First-principles data

formula, symmetry, theory, frequency of the lowest Γ-point optical mode (negative values denote imaginary frequencies) [cm^-1]
BaPd2SnSb (barium palladium tin antimonide), P4/nmm, PET-MAD-S 1.6 (machine-learned potential), 18.58